- (010) ordered In0.25Al0.75As surface (#8), 4.1 Å slab: GGA-PBEsol conduction band minimum below the vacuum level 3.77 eV
- (001) rocksalt lead selenide surface, 9.4 Å slab: HSE conduction band minimum below the vacuum level 3.55 eV [measured: PbSe (Fm-3m): electron affinity = 4.2 eV]
- (010) Ga3P2As surface (#44), 5.9 Å slab: revPBE conduction band minimum below the vacuum level 4.65 eV
- GeSe2, sheet: r²SCAN conduction band minimum below the vacuum level 4.31 eV
- ZrSiO4, (110) film, about 9 Å thick, with S for the outermost O: GGA-PBEsol conduction band minimum below the vacuum level 4.39 eV
- In5GaSe6 (#8), sheet, layer number N = 1: HSE06@PBE (remark: doubtful) conduction band minimum below the vacuum level 4.08 eV
- (001) B1 lithium bromide surface, 16.5 Å slab: GGA-PBEsol conduction band minimum below the vacuum level 1.66 eV
- WSSe (#160), sheet, 3-layer-thick film: LDA (remark: doubtful) conduction band minimum below the vacuum level 5.33 eV